Calculated properties

rhombohedral VTa2N3 [R32, #155], on the lattice of VW2N3 by LAK -> density of states within about 0.2 eV of the Fermi level 0.033 states/eV per atom
cubic Au7Ge [Fm-3m, #225] by PBEsol (remark: without LO-TO splitting) -> highest zone-center phonon frequency 151 cm⁻¹
tetragonal Rb2KTeH [P4/mmm, #123], +2% uniaxial strain along [100] by SevenNet-l3i5 (machine-learned potential) -> energy relative to the unstrained cell 1.068 meV/atom, uniaxial stress, positive in tension 0.477 GPa
rhombohedral Mg3Hg4S5Se2 [R3m, #160] by PBEsol (remark: without LO-TO splitting) -> highest zone-center phonon frequency 365 cm⁻¹
tetragonal Zr4Au [I4/mmm, #139] by MACE-MPA-0 (machine-learned potential) -> shear modulus (Hill average) 31.58 GPa, Young's modulus (Hill average) 86.42 GPa, elastic constant C11 163.2 GPa, elastic constant C12 71.48 GPa, elastic constant C13 102.2 GPa, elastic constant C33 112.6 GPa
rhombohedral Sr2PdAg [R3m, #160] by r2SCAN -> volume 35.4 Å³ per atom
rhombohedral YTlSTe [R3m, #160] by optB86b-vdW -> formation energy -1.33 eV per atom
trigonal MgCd7SSe7 [P3m1, #156], -1% biaxial strain in the (0001) plane by PET-OMAD-S+D3(BJ) (machine-learned potential) (remark: without LO-TO splitting) -> highest zone-center phonon frequency 314 cm⁻¹